Calculated properties

Within rev-vdW-DF2, Co/Si-terminated CoSi2(110) with one outermost Co atom replaced by Ge is found to have a Δz of Ge from the topmost clean-surface atoms (positive outward) of 0.52 Å, a deviation of the germanium atom from the regular lattice position of 0.52 Å, a shortest Ge–Si distance of 2.63 Å, a Bader charge on Ge of -0.20 e and a maximum host-atom displacement of 0.32 Å.